First-principles data

## layer of atomic N on the Al-terminated RuAl(100) surface, N coverage of 5.6 atoms/nm²
BEEF-vdW on rescaled rev-vdW-DF2 geometries results
remark: the same calculation in rev-vdW-DF2 missed its lab check on pure metals
mean adsorption energy per N atom (N taken from gaseous NH3 minus 3/2 H2, negative if exothermic): 0.30 eV